Formula	System	Method	Remark	Result
diamond (carbon)	vanadium at a substitutional site, minimum-energy configuration at every charge state	HSE06	-	V$_{rel}$ (q = +1, E$_{F}$ = VBM) 9.4 Å³; relaxation volume of the defect with charge +1, electron chemical potential at the CBM 10.3 Å³; change in formation energy per unit tensile biaxial strain in the (001) plane for charge state +1 with the Fermi level at the valence band maximum -488 meV/%; minimum ∂E$_{form}$/∂ε over orientations, uniaxial tension along [110] with lateral relaxation, charge state +1, Fermi level at E$_{v}$ -338 meV/%; max ∂E$_{form}$/∂ε for [110] uniaxial stress, tension positive, maximum taken over orientations, charge state q = +1, ε$_{F}$ = VBM -146 meV/%
monoclinic hafnium oxide	oxygen interstitial neighboring a silicon-on-hafnium substitution, minimum-energy configuration at every charge state	r2SCAN	not checked against measurements	relaxation volume in charge state 0 6.7 Å³; dE_f/dε for biaxial strain in the (001) plane, tension positive, q = 0 24 meV/%; strain derivative of the defect formation energy under uniaxial tension along [100], charge state 0 16 meV/%